Calculated properties

Sc2GaAlN4 (P2/m) by mBEEF → calculated widest gap near the Fermi level 1.674 eV, calculated gap between filled and empty levels 1.674 eV
Ti2As(001) (Pnma), film 12.2 angstroms in thickness by r²SCAN → density of states within about 0.2 eV of the Fermi level 0.866 states/eV per atom
Ga7AlTe2Se6 (P3m1), In substituting for Ga (site 3 of 7), 1 in 28 by DD-RSH-CAM → calculated widest gap near the Fermi level 1.708 eV, calculated gap between filled and empty levels 1.708 eV
CaNb2Ir2 (I4/mmm) by PBEsol → density of states within about 0.4 eV of the Fermi level 0.523 states/eV per atom
ZrRu2Si2 (I4/mmm), neutral Si-on-Zr antisite, pure-element reservoirs, 25-atom supercell by HSE06 (remark: doubtful: it includes the strain energy of another functional's geometry) → formation energy 4.2 eV
NaLaTi2O6 (R3), neutral Ti-on-Na antisite, pure-element reservoirs, 40-atom supercell by r2SCAN+D3(BJ) → formation energy 0.6 eV
Au3Al2(100) (Pnma), film 17.9 angstroms in thickness by HSE06 (remark: doubtful: it includes the strain energy of another functional's geometry) → surface energy 1.3 J/m2
Cs2TlSb(100) (Imm2), film 9.2 angstroms in thickness by r2SCAN+D3(BJ)-ATM+SOC (remark: doubtful: it includes the strain energy of another functional's geometry) → surface energy 0.3 J/m2
Pt5NiCu6 (Immm) by PET-OMat-S (machine-learned potential) → bulk modulus 184 GPa
Mn3CoSe4 (P-43m) by HSE06 (remark: not the ground state; doubtful) → largest spin moment on one atom 4.383 μB
Ru4Co4Au (I4/mmm) by MACE-MPA-0 (machine-learned potential) → shear modulus (Hill average) 113.3 GPa, Young's modulus (Hill average) 289.2 GPa, elastic constant C11 374.9 GPa, elastic constant C12 108.8 GPa, elastic constant C13 152.4 GPa, elastic constant C33 356.5 GPa
HfSnTe4 (Cmc2_1), neutral Xe interstitial, pure-element reservoirs, 36-atom supercell by rVV10 → formation energy 2.6 eV
tetragonal SrHfO3 (I4/mcm), Zr atom occupying a Sr lattice site, 1/8 substitution by r²SCAN → net spin moment of the cell 2 μB, largest spin moment on one atom 0.939 μB
La6BiO12 (R-3), Cl atom occupying an O lattice site (next to 1 Bi), 1/24 substitution by PBEsol → substitution energy -0.2 eV
LuAu3(100) (Pmmn), film 4.9 angstroms in thickness by r²SCAN → density of states within about 0.2 eV of the Fermi level 0.314 states/eV per atom
PbGe4O9 (C2), In atom occupying a Ge lattice site (site 3 of 3), 1/8 substitution by PBEsol (remark: doubtful) → net spin moment of the cell 0.480 μB, largest spin moment on one atom 0.069 μB
BaCaAuO2Cl (P2/m) by HISS → volume 22 Å³/atom
Ta4Nb5(10-10) (P-3m1), film 4.0 angstroms in thickness by r2SCAN+SOC → work function 3.9 eV
SrPtCuAs2 (P4/nmm), (100) surface, 8.7 Å film by r²SCAN → work function 3.9 eV
InSe2, neutral Se-on-In antisite in a sheet, supercell of 24 atoms by PBEsol (remark: doubtful) → work function 5.8 eV
NbW3S5Te3 (P3m1), neutral Te vacancy (site 3 of 3), supercell of 36 atoms by r2SCAN+rVV10 → mean outward shift of the defect site's first shell of neighbours 0.130 Å, largest shift of a host atom 0.430 Å
Fe2O3 (R-3c), W atom occupying a Fe lattice site, 1/16 substitution by MS-B86bl → density of states within about 0.4 eV of the Fermi level 0.318 states/eV per atom, spin polarisation near the Fermi level -63.05 %, net spin moment of the cell 36 μB, largest spin moment on one atom 3.865 μB
RbVBr3(10-10) (P6_3/mmc), film 6.3 angstroms in thickness by PBEsol → surface energy 0.1 J/m2
Ca4PtBiO (I4mm), neutral Bi vacancy, 35-atom cell, from the pure elements by r²SCAN → formation energy 3.1 eV